DFT results

Task: estimate the r2SCAN+rVV10 result for the reaction (O)2GaMe* + H2O → (O)2Ga(OH)* + CH4 (co-reactant's ligand exchange; following O-H* + GaMe3 → O-GaMe2* + CH4 and then O-H* + O-GaMe2* → (O)2GaMe* + CH4; the grafted Ga is bonded to two O of the surface) on amorphous SiO2 with a surface OH density of 4.1 nm⁻² (1.45 nm² cell) (remark: one patch of a glass that a learned potential made).
Answer: final-state Ga–O bond length (new bond) 1.80 Å